crystal & symmetry & case & functional & remark & surface energy [J/m²] \\
\hline
In5N3As2 & R-3m & (11-20) surface, 3.5 Å film & r2SCAN & - & 0.30 \\
Co4Al5Si & C2/m & (010) surface, 4.0 Å film & HSE06 & doubtful: it includes the strain energy of another functional's geometry & 2.00 \\
CdHg2S3 & Imm2 & (100) surface, 8.3 Å film & HSE06 & - & 0.25 \\
plutonium sesquioxide & P-3m1, #164 & (10-11) face, t_film = 8.5 Å & PBEsol & - & 1.03 \\
BiRuSb & P2_1/c, #14 & (100) face, t_film = 11.4 Å & MACE-MPA-0 (machine-learned potential) & - & 0.67 \\
Rb4CsBr5 & I4/mmm, #139 & (110) face, t_film = 10.4 Å & PET-OMat-S (machine-learned potential) & - & 0.08 \\
Ga4InAs4Sb & Imm2, #44 & (010) face, t_film = 8.3 Å & PBEsol & - & 0.60 \\
Ga2PdRu & Fm-3m, #225 & (110) face, t_film = 4.3 Å & BEEF-vdW & doubtful: it includes the strain energy of another functional's geometry & 1.18 \\
ZnTi2N & P6_3/mmc, #194 & (10-10) face, t_film = 5.2 Å & PET-MAD-S 1.6 (machine-learned potential) & - & 2.32 \\
In2Ir3V & P4/mmm, #123 & (101) face, t_film = 8.4 Å & PBEsol & - & 2.11 \\
VNb5 & C2/m, #12 & (110) face, t_film = 9.2 Å & r2SCAN+SOC & doubtful: it includes the strain energy of another functional's geometry & 2.49 \\
ZnHgO2 & I-42d, #122 & (110) face, t_film = 3.5 Å & r2SCAN & - & 0.53 \\
ScIrO4 & P21/c & (001) surface, 3.5 Å film & PBEsol & - & 1.12 \\
Sc2MgO & R3m, #160 & (11-20) face, t_film = 6.4 Å & r2SCAN+D3(BJ) & - & 1.37 \\
Ta2HfN & P4/nmm, #129 & (100) face, t_film = 8.1 Å & PBEsol & - & 2.74 \\
Ru4Zr3Sc & R-3m, #166 & (10-10) face, t_film = 3.9 Å & MACE-MPA-0 (machine-learned potential) & - & 2.16 \\
SnIn2Au3 & P2_1/m, #11 & (010) face, t_film = 3.8 Å & r2SCAN & doubtful: it includes the strain energy of another functional's geometry & 0.53 \\
Ti2WB2 & P4/mbm & (100) surface, 9.0 Å film & r2SCAN+D3(BJ)-ATM & - & 3.84 \\
CrV11 & Cmmm, #65 & (010) face, t_film = 12.5 Å & PBEsol & - & 2.73 \\
Sn2CuLa8 & P-1, #2 & (010) face, t_film = 12.9 Å & r2SCAN & - & 0.90 \\
LaNi2BiAs & P4/nmm & (100) surface, 8.8 Å film & HSE06 & doubtful: it includes the strain energy of another functional's geometry & 0.84 \\
Ti2WNi & P4/mmm & (110) surface, 4.4 Å film & r2SCAN+rVV10 & - & 2.59 \\
Sn2Au4La3 & C2/m, #12 & (010) face, t_film = 9.4 Å & HSE03 & doubtful: it includes the strain energy of another functional's geometry & 1.05 \\
HfAuAg & P4/nmm & (100) surface, 10.3 Å film & r2SCAN & - & 1.67 \\
Au6GeBi2 & P-3m1, #164 & (10-10) face, t_film = 10.1 Å & HSE06 & doubtful: it includes the strain energy of another functional's geometry & 0.51 \\
Ag4PdCa5 & P4/mmm, #123 & (101) face, t_film = 10.6 Å & PET-OMat-S (machine-learned potential) & - & 0.64 \\
InAg2Au3 & P-6m2, #187 & (11-20) face, t_film = 7.4 Å & HSE12s & doubtful: it includes the strain energy of another functional's geometry & 0.70 \\
La6Ag5Al & Cmmm & (010) surface, 8.0 Å film & r2SCAN & - & 0.78 \\
MnW2Ti & F-43m, #216 & (110) face, t_film = 8.6 Å & rMS-RPBEl & doubtful: it includes the strain energy of another functional's geometry & 2.84 \\
NbZrO4 & C2/m, #12 & (001) face, t_film = 6.4 Å & HISS & doubtful: it includes the strain energy of another functional's geometry & 1.24 \\
beta-LiSn & I41/amd & (001) surface, 17.1 Å film & PET-MAD-S 1.6 (machine-learned potential) & - & 0.66 \\
Zn5Au & P2_1/m, #11 & (010) face, t_film = 12.0 Å & r2SCAN+SOC & doubtful: it includes the strain energy of another functional's geometry & 1.06 \\